According to DD-RSH-CAM, an Ar interstitial defect in B-niobia (remark: a lower state may be missing; the carriers may be the host's own; the guest may have taken a host atom's site; this method missed its lab check) has an E(3+/4+) - E_VBM of 1.04 eV, an E_CBM - E(3+/4+) of 3.78 eV, an E(0/3+) - E_VBM of 2.50 eV and an E_CBM - E(0/3+) of 2.32 eV.

According to DD-r2SCAN, substitutional Re on the Mg site in B1 magnesia (total magnetization (μB): 1 for q = +4, 2 for q = +3) (remark: an unsure charge correction) has an E(3+/4+) - E_VBM of 1.03 eV and an E_CBM - E(3+/4+) of 7.59 eV.

At the DD-r2SCAN level, substitutional Mg on the Si site adjacent to substitutional Mg on the Si site in 4H-carborundum (Si h site and Si k site, spin polarization 2 μB at q=0, 3 μB at q=-1, metastable atomic arrangement at q=0) (remark: may be a broken-symmetry spin state; the spin is unsure) shows an E(-/0) - E_VBM of 0.71 eV and an E_CBM - E(-/0) of 2.79 eV.

At the DD-r2SCAN level, Se on Si's site next to Sn on Si's site in diamond cubic Si in Fd-3m (in its lowest form at each charge) shows an E(+/2+) - E_VBM of 0.50 eV, a linear pressure coefficient of ε(+2/+1) − E_VBM of -3 meV/GPa and a pressure coefficient of the energy separation from the (+2/+1) level up to the CBM of -14 meV/GPa.